First-principles data

## HfZr2S2Se4 (P3m1, no. 156)
rev-vdW-DF2 results
remark: without LO-TO splitting
highest zone-center phonon: 312 cm⁻¹

## MgV2P2O10 (C2/m, no. 12), +2% uniaxial strain along [010]
hybrid DFT (HSE06) results
magnetic moment: 0.13 μB per atom

## CeRu2CP (Cmcm), +0.75% biaxial strain in the (001) plane
DFT (PBEsol) results
calculated band gap: 0.00 eV

## Mg4CdSe2Te3 (R3m, no. 160)
hybrid DFT (HSE06) results
electron effective mass: 0.20 electron masses

## Ge4SF6 (R3, no. 146)
r²SCAN+rVV10 results
volume: 16.8 Å³ per atom

## Mo3CoNi2Si3 (P3m1)
MACE-MPA-0 (machine-learned potential) results
volume: 14.4 Å³ per atom

## ZnGeO3 (P21/m, no. 11)
HSE06+D3 results
calculated band gap: 3.64 eV

## Co-Zn-Al compound Co4ZnAl3 (P4/mmm, no. 123)
DFT (PBEsol) results
remark: without LO-TO splitting
highest zone-center phonon: 414 cm⁻¹

## ZrPt2Se4Te2 (Cm, no. 8)
rev-vdW-DF2 results
volume: 24.1 Å³ per atom

## magnesium zinc mercury telluride (Mg2ZnHgTe4) (Amm2, no. 38)
PET-MAD-S 1.6 (machine-learned potential) results
formation energy: -0.74 eV per atom

## Mn-Ir-Cu-Zn compound MnIrCuZn (F-43m, no. 216)
PBEsol+DMFT results
remark: not the ground state
largest lasting moment of a d shell in the paramagnet: 3.500 μB
largest instantaneous moment of a d shell: 3.660 μB

## Au-In-Bi compound Au2In4Bi (I4mm, no. 107)
DFT (PBEsol) results
density of states within about 0.2 eV of the Fermi level: 0.402 states/eV per atom

## Ca-Sc-Au compound Ca3ScAu4 (P4/mmm, no. 123)
DFT (r2SCAN) results
formation energy: -0.83 eV per atom

## La-Zn-Ag-Ga compound La4ZnAg2Ga (R3m, no. 160), R3m order with 75% unlike pairs
BEEF-vdW results
remark: doubtful: it includes the strain energy of another functional's geometry
energy relative to the R-3m order with 100% unlike pairs: -3.807 meV/atom

## Cu2SiSTe2 (I4mm, no. 107)
PET-OMat-S (machine-learned potential) results
lowest optical phonon at the zone centre (negative if imaginary): -85.95 cm⁻¹

## B4NP2As (Pmm2, no. 25), at 2 GPa
HSE06+D3(BJ) results
volume: 13.3 Å³ per atom